Compound	Symmetry	Case	Theory	Remark	Calculated band gap [eV]	experiment
Ti3Ru2	P4/mmm, No. 123	(110)-oriented surface, 6.5 Å thick layer	PBEsol	-	0.00	-
GaAl3N3As	P3m1, No. 156	-	HSE03+SOC	-	0.00	-
TiMo6	C2/m, No. 12	-	r²SCAN	-	0.00	-
CaRuP	-	(100)-oriented film, around 12 Å in thickness, indices relative to the ordered structure's axes, outermost Ca exchanged for Sr	PBEsol	-	0.00	-
TiNbSi	Ima2, No. 46	-	HSE06	-	0.00	-
HfWSi	Pnma	(100) surface, 6.9 Å film	PBEsol	-	0.00	-
NaAlSe2	I-42d	(110) surface, 7.0 Å film	evGW0@r2SCAN	-	5.29	-
Ta2Pd	Fmmm, No. 69	(110)-oriented surface, 13.8 Å thick layer	HSE06	-	0.00	-
Heusler ZrNi2Sn	-	(110)-oriented surface, 6.6 Å thick layer	HSE06	-	0.00	bulk ZrNi2Sn (Heusler, Fm-3m): band gap 0 eV (a metal, no gap)
Ba2Y2Bi2S	I4/mmm, No. 139	(100)-oriented surface, 12.9 Å thick layer	HSE06	-	0.00	-
Co2Ag2Cu	R3m, No. 160	(11-20)-oriented surface, 8.0 Å thick layer	vdW-DF-C09	-	0.00	-
MgZn4Se4Te	Cm, No. 8	(010)-oriented surface, 6.1 Å thick layer	HSE06	-	2.96	-
ZnSiO3 ilmenite	-	(11-20)-oriented surface, 9.5 Å thick layer	HISS	-	5.78	-
Mn2ZnC	R3m, No. 160	(11-20)-oriented surface, 8.4 Å thick layer	HSE06	-	0.00	-
BaCrS3	P6_3/mmc, No. 194	(10-10)-oriented surface, 11.4 Å thick layer	HSE06	-	0.00	-
CoCu2Al2	I4mm, No. 107	(110)-oriented surface, 6.3 Å thick layer	HISS	-	0.00	-
oP10-CrB4	-	(001)-oriented surface, 4.2 Å thick layer	BEEF-vdW	-	0.00	-
SrNbO3	Pnma, No. 62	-	HISS	-	0.00	-
NbVFe2	P4/mmm, No. 123	(110)-oriented surface, 5.9 Å thick layer	PBEsol	doubtful	0.00	-
In2Ga2P3As	P3m1	-	HISS	-	1.24	-
Zr4TiZn	P4/mmm, No. 123	-	PBEsol+DMFT	-	0.00	-
KTlCu2Cl4	I222, No. 23	(010)-oriented surface, 11.0 Å thick layer	HSE06	-	4.18	-
orthorhombic LuFeO3	-	-	PBEsol+DMFT	-	2.92	optical gap 2.06 eV (orthorhombic perovskite, powder, UV-visible absorbance)
LaPt2Ge	Pnma, No. 62	(110)-oriented surface, 7.7 Å thick layer	PBEsol	-	0.00	-